Calculated properties

## MgHg2Cd2Se5 [I-4m2], n-type conduction
HSE06 + spin-orbit coupling results
thermopower at 600 K for a doping level of 1e+20 cm⁻³: -38 μV K⁻¹